Calculated properties

When Cs4AgBr3 (#65) is calculated with HSE06, the calculated band gap is 2.56 eV.
We ran DD-RSH-CAM on Ba3SrTaNbO9 (#156) and found that its calculated band gap is 5.75 eV.
We ran PBEsol on Pt3Sn2 (Pnma) and found that its calculated band gap is 0.00 eV.
We ran HSE06 on the (311) Cu3Au-type TaIr3 surface (film thickness 4.7 Å) and found that its calculated band gap is 0.00 eV.
We ran HISS on Rh2NiAl (Fm-3m) and found that its calculated band gap is 0.00 eV.
When the (100) surface of Sr2ZnWO6 (I4/m) (8.3 Å film) is calculated with HSE12s, the calculated band gap is 4.00 eV.
When the (001) Ca2MoN3 surface (#2) (film thickness 11.8 Å) is calculated with HSE06, the calculated band gap is 2.26 eV.
When the (010) surface of Hf2ZrCoCu2Al3 (Amm2) (16.7 Å film) is calculated with HSE06, the calculated band gap is 0.00 eV.
We ran HISS on Mo2RuNi (#139) and found that its calculated band gap is 0.00 eV.
When In4Al2P3Sb2As (R3) is calculated with PBEsol, the calculated band gap is 0.00 eV.
We ran r2SCAN on the (010) SrRuSi2 surface (#11) (film thickness 8.1 Å) and found that its calculated band gap is 0.00 eV.
When the (001) surface of Mg3MoN4 (C2/m) (12.1 Å film) is calculated with HSE06, the calculated band gap is 3.12 eV.
We ran LDA on Ti3WSi4 (#47) and found that its calculated band gap is 0.00 eV.
When the (110) surface of LaCu2F6 (C2/m) (3.7 Å film) is calculated with HISS, the calculated band gap is 0.55 eV.
We ran HSE06 on the (110) MoFe2Pt3 surface (#123) (film thickness 3.8 Å) and found that its calculated band gap is 0.00 eV.
When Cr2Se2ClI (#25) is calculated with GW (G0W0@r2SCAN), the calculated band gap is 1.52 eV.
When CdMg2S3 (#8) is calculated with PBEsol, the calculated band gap is 2.13 eV.
When the (110) MgAgCuIn surface (#216) (film thickness 4.6 Å) is calculated with PBEsol, the calculated band gap is 0.00 eV.
When Mn3Co4Ga (#139) is calculated with HSE06, the calculated band gap is 0.00 eV.
We ran HSE06 on the (010) surface of SnSeTe (Pnma) (6.0 Å film) and found that its calculated band gap is 0.88 eV.
When the (10-10) GdPdSb surface (#186) (film thickness 15.8 Å) is calculated with HSE06, the calculated band gap is 0.00 eV.
When a sheet of As2OS2 (P1) (2 layers) is calculated with HSE06+D3, the calculated band gap is 2.54 eV.
When ordered Ga0.2Al0.8Sb (#119) is calculated with TASK, the calculated band gap is 1.71 eV. Experimentally, Ga0.2Al0.8Sb (alloy, F-43m) has a band gap of 1.49 eV (300 K, cast ingot, p-type 8.6e17 to 2.8e18 cm-3, optical).
When InGa3AlP5 (#8) is calculated with HSE12, the calculated band gap is 2.40 eV.
We ran HSE06 on the (110) surface plane of Sb2OS2 (antimony oxysulfide) (#36) (film thickness 14.8 Å) and found that its calculated band gap is 2.26 eV.
When the (100) KSrBr3 surface (#63) (film thickness 8.8 Å) is calculated with HSE06, the calculated band gap is 4.66 eV.
We ran HISS on the (100) LaPtGe3 surface (#107) (film thickness 6.7 Å) and found that its calculated band gap is 0.00 eV.
We ran PBEsol+DMFT on TiVAs (#129) and found that its calculated band gap is 0.00 eV.
When the (100) ZrIn2Ga surface (#139) (film thickness 4.1 Å) is calculated with HSE06, the calculated band gap is 0.00 eV.
We ran LDA on the (100) AgAl3 surface (#129) (film thickness 12.9 Å) and found that its calculated band gap is 0.00 eV.
When a two-dimensional crystal of RuInI6 (#5) (number of layers: 1) is calculated with N12-SX, the calculated band gap is 1.15 eV.
We ran HSEsol on the (110) surface of Li2BrI (I-42d) (6.4 Å film) and found that its calculated band gap is 5.54 eV.